Computed values

At the rev-vdW-DF2 level, the (100) surface of Ba4SbTe2Br in I4/mmm (6.9 Å film) shows an E_vac − E_VBM of 3.6 eV.